Computed values

## ZrTi2C [P3m1]
r²SCAN results
magnetic moment per atom: 0.00 μB per atom

## Ba2CuNiMn2N3 [Immm]
r²SCAN results
remark: the magnetic order is undecided
magnetic moment per atom: 0.00 μB per atom

## BaNi2TiO6 [P1]
r²SCAN+U results
remark: the magnetic order is undecided
magnetic moment per atom: 0.00 μB per atom

## AuV3O6 [P2/m]
r²SCAN+U results
remark: the magnetic order is undecided
magnetic moment per atom: 0.00 μB per atom

## strontium vanadium antimonide (Sr5VSb4) [P1]
r²SCAN results
remark: the magnetic order is undecided
magnetic moment per atom: 0.03 μB per atom

## intermetallic VWCr2 [P4/nmm]
r²SCAN results
magnetic moment per atom: 0.00 μB per atom

## yttrium silicide (Y7Si3) [P63mc]
r²SCAN results
remark: the magnetic order is undecided
magnetic moment per atom: 0.24 μB per atom

## Hf2Ni5N [Cmcm]
r²SCAN results
remark: the magnetic order is undecided
magnetic moment per atom: 0.11 μB per atom